Simulation summary

## MnAl$_2$TiO$_6$ in R3
MACE-MPA-0 (machine-learned potential) results
remark: not the ground state
elastic constant C44: 74.26 GPa
Poisson's ratio (Hill average): 0.304
longitudinal speed of sound in a polycrystal: 8.516 km/s
transverse speed of sound in a polycrystal: 4.519 km/s
elastic Debye temperature: 699.4 K

## MnFe2CoNi in Fmm2, +2% uniaxial strain along [010]
DFT-PBEsol results
density of states within about 0.2 eV of the Fermi level: 1.239 states/eV per atom
spin polarisation near the Fermi level: -3.60 %
largest spin moment on one atom: 2.287 μB
energy relative to the unstrained cell: 1.975 meV/atom
uniaxial stress, positive in tension: 2.960 GPa